DFT results

Pb2Cd3SnTe6 [P3m1] / DFT-r2SCAN / ρ 7.317 g/cm^3 / ⟨d_NN⟩ 3.123 Å / lattice constant a 4.440 Å / c 21.75 Å / avg. NN distance at the Te site (6 neighbors) 3.141 Å
rhombohedral Pt₂Sn₄Zn [#166] / DFT-r2SCAN / ρ 10.12 g/cm^3 / ⟨d_NN⟩ 2.700 Å / lattice constant a 4.455 Å / c 26.65 Å / avg. NN distance at the Zn site (8 neighbors) 2.844 Å
orthorhombic GaNi₃Pt₂ [#65] / DFT-r2SCAN / ρ 13.94 g/cm^3 / ⟨d_NN⟩ 2.575 Å / lattice constant a 3.738 Å / unit cell dimension b 11.13 Å / c 3.642 Å / avg. NN distance at the Pt site (12 neighbors) 2.622 Å
cubic CaO₈SrY₄ [#216], -2.4% biaxial strain in the (001) plane / DFT-r2SCAN / ρ 4.539 g/cm^3 / ⟨d_NN⟩ 2.273 Å / d_min(Sr–first shell) 2.374 Å / largest Sr–ligand distance in the first coordination shell 2.374 Å / strain component in the direction normal to (001) 2.874 %
tetragonal Cu₃NiTa₁₂ [#139] / DFT-r2SCAN / ρ 15.28 g/cm^3 / ⟨d_NN⟩ 2.745 Å / lattice constant a 5.537 Å / c 17.15 Å / avg. NN distance at the Ta site (12 neighbors) 2.898 Å
orthorhombic CoNiZr [#63] / DFT-r2SCAN / ρ 8.274 g/cm^3 / ⟨d_NN⟩ 2.480 Å / lattice constant a 3.891 Å / unit cell dimension b 8.726 Å / c 4.938 Å / avg. NN distance at the Zr site (15 neighbors) 2.902 Å
AuHg2GaTe4 [I-42m] / DFT-r2SCAN / ρ 7.480 g/cm^3 / ⟨d_NN⟩ 2.716 Å / lattice constant a 6.393 Å / c 12.80 Å / avg. NN distance at the Au site (4 neighbors) 2.745 Å
tetragonal CoGa₅Hf [#123] / DFT-r2SCAN / ρ 8.871 g/cm^3 / ⟨d_NN⟩ 2.541 Å / lattice constant a 4.098 Å / c 6.531 Å / avg. NN distance at the Hf site (14 neighbors) 2.925 Å